Computed values

(100)-oriented RhNi surface [No. 141], thickness t = 3.6 Å / HSE06 / magnetic moment: 1.10 μB/atom
Sn2Pt2SSe7 [No. 1], neutral antisite selenium on the platinum sublattice (next to 6 Se), 36-atom simulation cell, with respect to the elemental phases / vdW-DF2 (remark: doubtful: it includes the strain energy of another functional's geometry) / formation energy: 1.94 eV